First-principles data

1. Mg2CdZnO4 (R3m), +1% uniaxial strain along [0001]: DFT (LDA) theoretical electronic band gap 1.41 eV
2. CsCl-type RuV, +4.5% axial strain along [111] at fixed cross-section: hybrid DFT (HSE06) theoretical electronic band gap 0.00 eV [experimental value: unstrained RuV (CsCl type, Pm-3m): band gap 0 eV (a metal, no gap)]